crystal  symmetry  system  theory  remark  result  observed
TiMo₃Si₂C₆  P3m1, No. 156  -  vdW-DF-cx  doubtful: it includes the strain energy of another functional's geometry  energy of formation 0.21 eV/atom  -
GaSb3S2Se2Te2  Cm  -  B3LYP  -  calculated band gap 0.95 eV  -
PbCO₃  Pmmn, No. 59  -  DFT-HSE06  doubtful  hole mass (harmonic mean over directions) 2.832 m_e  -
GeS₂  P4₂/nmc, No. 137  uniaxial ε_[001] = +3%, ε⊥ = 0  TASK  -  calculated band gap 2.28 eV  unstrained GeS2 (amorphous): optical gap = 3.07 eV (298 K, Tauc gap)
Na5CuN2  I4/mmm  at 6 GPa  DFT-r2SCAN  -  change in volume -13.68 %  -
YTiNi  Pnma, No. 62  -  SevenNet-l3i5 (machine-learned potential)  doubtful: it relaxed to a cell whose proportions differ from the given one's by over 8%  lowest optical phonon at the zone centre (negative if imaginary) 63.84 cm⁻¹  -
PtNi₂Ge₄  R3̄m, No. 166  -  PET-OMat-S (machine-learned potential)  without LO-TO splitting  top optical phonon 241 cm-1  -
PbSiC2  Pmm2  at 1 GPa  DFT (LDA)  doubtful  mean Fermi velocity 6.825 10⁵ m/s  -